HI(ads) → H(ads) + I(ads) on Rh(111) with 6.0 I atoms per nm² preadsorbed, simulation cell of 1.01 nm² in the surface plane | rev-vdW-DF2 (remark: not checked against measurements) | energy of reaction with all species adsorbed separately: -0.92 eV
splitting of BHN(CH3)2* into co-products N(CH3)2* and BH* on the (321) face of molybdenum | rev-vdW-DF2 (remark: not checked against measurements) | energy of reaction with all species adsorbed separately: -0.25 eV
cyclo[C(C(CH2)(CH3))CHCHC(CH3)CHCH]_ad → cyclo[C(C(CH)(CH3))CHCHC(CH3)CHCH]_ad + H_ad on the (10-11) surface of Ru | RPBE//rev-vdW-DF2 (remark: not checked against measurements) | energy of reaction with all species adsorbed separately: -0.19 eV
SiOCH model surface of methylated a-SiO2 (2.8 Si-CH3/nm², 1.4 OH/nm²), reaction O-H* + AlCl3 → O-AlCl2* + HCl, lateral cell area: 1.45 nm² | r²SCAN+rVV10 (remark: not checked against measurements; one patch of a glass that a learned potential made; the slab may have a lower form) | reaction energy with the products still adsorbed, referenced to the separated reactants: -0.80 eV | overall reaction energy, separated reactants to separated products: -0.26 eV | product desorption energy: 0.54 eV
dissociation of adsorbed CO2 into adsorbed CO and O on C-precovered Ir(111) (3.9 C atoms per nm²), simulation cell of 1.03 nm² in the surface plane | rev-vdW-DF2 (remark: not checked against measurements; the search may have missed a lower arrangement of the layer) | energy of reaction with all species adsorbed separately: -0.18 eV
elementary step *Al(acac)I2 → *AlI2 + *acac on CoAl(110) (Al/Co-terminated), acac: acetylacetonate | rev-vdW-DF2 (remark: this method puts whole depositions too far uphill; an adsorbate has partly split; a bond is so stretched that an adsorbate may be little more than its pieces) | energy of reaction with all species adsorbed separately: 0.84 eV
amorphous Si2N2O functionalized with NH2 at 1.7/nm², OH at 3.4/nm² and NH at 3.4/nm², reaction O-H* + BCl3 → O-BCl2* + HCl, lateral cell area: 1.18 nm² | ωB97M-V//r²SCAN+rVV10 (remark: not checked against measurements; its edge-sharing tetrahedra may be unusually reactive; one patch of a glass that a learned potential made; the slab has a lower form) | overall reaction energy, separated reactants to separated products: -0.88 eV
the reaction Al(CH2CHCH2)(N(CH3)2)* → Al(N(CH3)2)* + CH2CHCH2* on Al/Ir-terminated IrAl(110) | r²SCAN+rVV10//rev-vdW-DF2 (remark: this method puts whole depositions too far uphill) | energy of reaction with all species adsorbed separately: -0.48 eV
reaction Rh(Cp)* + H* → Rh* + CpH* on Si-terminated MnP-type RhSi(011) (axes b < a < c) | RPBE//rev-vdW-DF2 (remark: this method puts whole depositions too far uphill) | energy of reaction with all species adsorbed separately: 1.24 eV
reaction TiI4* + Si* → TiI3* + SiI* on Si-terminated C49-TiSi2(021) (axes a < c < b) | r²SCAN+rVV10//rev-vdW-DF2 (remark: this method puts whole depositions too far uphill; the surface itself rearranges) | energy of reaction with all species adsorbed separately: -0.27 eV
clean Si(001) 2×1, reaction Sn (second layer) + Si (top layer) → Sn (top layer) + Si (second layer) (direct exchange between the top two layers; the two bonded atoms swap places directly, with no adatom or vacancy to help), 2.36 nm² slab cell | r²SCAN+rVV10 (remark: not checked against measurements; a bare dimer is flat rather than buckled in some state) | ΔE_rxn: -0.45 eV | reaction energy to the product at the most stable site found: -0.70 eV
amorphous Al2O3 with 7.2 OH per 100 Å² of surface, reaction Mo(NMe2)4 → Mo(NMe2)3* + NMe2* (with one of the surface's OH pulled off it and onto the Mo in the product's settled form, so that the unit has no bond to the surface; Mo(NMe2)4 = tetrakis(dimethylamido)molybdenum), lateral cell area: 1.11 nm² | r²SCAN+rVV10 (remark: not checked against measurements; a product has no bond to the surface, and might desorb; one patch of a glass that a learned potential made; other bonds change too; the slab has a lower form) | adsorbed-product state energy with respect to the isolated reactants (with annealing of the surface): -0.67 eV
clean (100)-oriented TiN surface, reaction AlHMe2 → AlMe2* + H* (AlHMe2 = hydridodimethylaluminium), lateral cell area: 1.16 nm² | rev-vdW-DF2//r²SCAN+rVV10 (remark: not checked against measurements; a structure isn't fully relaxed) | reaction energy with the products still adsorbed, referenced to the separated reactants: -0.74 eV
splitting of chemisorbed NbF4 into adsorbed NbF3 and a fluorine adatom on Si-terminated NbSi2(10-12) | rev-vdW-DF2 (remark: this method puts whole depositions too far uphill; the surface itself rearranges) | energy of reaction with all species adsorbed separately: -0.24 eV
amorphous SiO2 containing one OH for every six silicon atoms (simulated as Si36O75H6), reaction Si-OH + NH3 → Si-NH2 + H2O of one molecule with one Si-OH bond, local geometry of one 1.61 Å bond selected for an energetically low transition state: target Si linked to 4 O, outgoing O to 1 H and 1 Si at 131° relative to the reacting bond | r²SCAN+rVV10 (remark: this method missed its lab check on reaction energies; the glass is a bond-switching model) | final-state energy relative to the free reactant molecule and pristine glass (by-product in the gas phase, negative if exoergic): 0.65 eV
SiO* dissociation to O* and Si* on the W(110) surface | optB88-vdW//rev-vdW-DF2 (remark: not checked against measurements) | energy of reaction with all species adsorbed separately: -1.01 eV
F-covered monoclinic HfO2(-111), 18.3 F atoms/nm², etch step *HfF4 + *O + HF(g) + H2O(g) → *HfF4-F + *O-H + H2O(g) (HF splitting its H-F bond over HfF4 and O, with H2O as the proton's relay), Hf site with initial d(Hf–O) = 1.96, 1.98, 2.22 Å and d(Hf–F) = 2.01, 2.05, 2.14, 2.34 Å, 1.31 nm² supercell | ωB97M-V//r²SCAN+rVV10 (remark: not checked against measurements; other bonds change too; the surface is metastable, as it has a lower form) | overall reaction energy, separated reactants to separated products: 0.61 eV | E_rxn at the best site found, isolated reactants to isolated products: -0.02 eV
amorphous Si3N4 surface with 4.3 F atoms and 4.3 NH groups per nm², reaction F* + BuSH → SBu* + HF (BuSH = butanethiol), lateral cell area: 1.16 nm² | ωB97M-V//r²SCAN+rVV10 (remark: not checked against measurements; its edge-sharing tetrahedra may be unusually reactive; one patch of a glass that a learned potential made; the slab has a lower form) | reaction energy with the products still adsorbed, referenced to the separated reactants: 0.34 eV | overall reaction energy, separated reactants to separated products: 0.73 eV | product desorption energy: 0.38 eV
amorphous InGaZnO4 with 6.9 OH per nm², reaction O-H* + WF6 → O-WF5* + HF (first ligand exchange), 1.16 nm² cell | ωB97M-V//r²SCAN+rVV10 (remark: not checked against measurements; one patch of a glass that a learned potential made) | energy of the separated products relative to the separated reactants, at the best site found: -1.20 eV
reaction NiCp(NO)* → Ni(NO)* + (Cp)* on Ni/Si-terminated NiSi(111) | RPBE//rev-vdW-DF2 (remark: this method puts whole depositions too far uphill) | energy of reaction with all species adsorbed separately: -0.55 eV
SiH2CH2CHCH2* -> SiHCH2CHCH2* + H* on PtSi(011) with Si termination, in the b < a < c setting | rev-vdW-DF2 (remark: not checked against measurements) | energy of reaction with all species adsorbed separately: -0.50 eV
the reaction CH3C(O)CC(CH3)O* → CH3C(C)O* + CH3CO* on Ru/Si-terminated CsCl-type RuSi(110) | optB88-vdW//rev-vdW-DF2 (remark: not checked against measurements) | energy of reaction with all species adsorbed separately: 0.61 eV
amorphous Ta2O5 with 4.7 OH per nm², reaction O-H* + Ru(EtCp)2 → O-Ru(EtCp)* + EtCpH (Ru(EtCp)2 = bis(ethylcyclopentadienyl)ruthenium) at a full inhibitor layer of butanethiol (bound by BuSH + OH* → C4H9S* + H2O; 3.1 per nm²), 1.27 nm² cell | HSE06-D3(BJ)//r²SCAN+rVV10 (remark: not checked against measurements; one patch of a glass that a learned potential made; the slab has a lower form) | reaction energy with the products still adsorbed, referenced to the separated reactants: 0.83 eV
a-SrTiO3, reaction Ti-O + H2O → Ti-OH + H-O of one molecule with one Ti-O bond, attack at Ti 5-fold coordinated by O, leaving O linked to 2 Ti and 1 Sr at 103° and 121° to the reacting bond, one 1.96 Å bond chosen for low product energy | PBE0-D3(BJ) on r²SCAN+rVV10 geometries (remark: the same calculation in r2SCAN+rVV10 missed its lab check on reaction energies; a learned potential made the glass; other bonds change too; the search is unsure in glasses with a metal; the attacked bond doesn't fully break) | overall reaction energy from the free gas molecule and guest-free glass to the product (negative if downhill): -1.38 eV
splitting of Co(CO)2* into co-products Co(CO)* and CO* on the (0001) face of cobalt | RPBE//rev-vdW-DF2 (remark: this method puts whole depositions too far uphill) | energy of reaction with all species adsorbed separately: 0.16 eV
the reaction ZrCl* + H* → Zr* + HCl* on Si-terminated ZrSi2(021) (axes c < a < b) | RPBE//rev-vdW-DF2 (remark: this method puts whole depositions too far uphill) | energy of reaction with all species adsorbed separately: 2.73 eV
CH3CH2CH2C* → CH3CH2CHC* + H* on the Si-terminated tetragonal WSi2(112) surface | optB88-vdW//rev-vdW-DF2 (remark: not checked against measurements) | energy of reaction with all species adsorbed separately: 0.14 eV
the reaction Mo(NH)Br2* → MoNBr2* + H* on Mo/N-terminated β-Mo2N(001) | r²SCAN+rVV10//rev-vdW-DF2 (remark: this method puts whole depositions too far uphill) | energy of reaction with all species adsorbed separately: -0.03 eV
amorphous Si52N56H16 (a model of Si-rich SiN:H at 13 at.% H concentration), reaction Si-N + H2O → Si-OH + H-N of one molecule with one Si-N bond, at one 1.81 Å bond picked for a low product, with the attacked Si bonded to 1 H, 2 N and 1 Si, and the leaving N to 3 Si at angles of 107° and 133° to the bond | PBE0-D3(BJ) on r²SCAN+rVV10 geometries (remark: the same calculation in r2SCAN+rVV10 missed its lab check on reaction energies; the glass is a bond-switching model; includes a lasting rearrangement of the glass) | overall reaction energy from the free gas molecule and guest-free glass to the product (negative if downhill): -1.26 eV
Si(111), with one H on each top Si atom, etch step (*Si)3Si• + ClF3(g) → (*Si)3SiF + ClF2(g) (the dangling bond taking F from ClF3), 1.15 nm² cell | RPBE//r²SCAN+rVV10 (remark: not checked against measurements; other bonds change too) | overall reaction energy (isolated reactants to isolated products): -3.58 eV | ΔE (separated reactants → adsorbed products): -2.77 eV
porous organosilicate glass (SiCOH) with two methyl groups to three Si (modelled as Si27C18O45H54), reaction Si-O + HF → Si-F + H-O of one molecule with one Si-O bond, at one 1.62 Å bond picked as typical, with the attacked Si bonded to 3 O and 1 C, and the leaving O to 2 Si at an angle of 141° to the bond | PBE0-D3(BJ) on r²SCAN+rVV10 geometries (remark: the same calculation in r2SCAN+rVV10 missed its lab check on reaction energies; the glass is a bond-switching model) | overall reaction energy from the free gas molecule and guest-free glass to the product (negative if downhill): -0.08 eV
dissociation of adsorbed SiF3I into adsorbed SiF3 and I on Mo/Si-terminated tetragonal MoSi2(110) | optB88-vdW//rev-vdW-DF2 (remark: not checked against measurements) | energy of reaction with all species adsorbed separately: -1.46 eV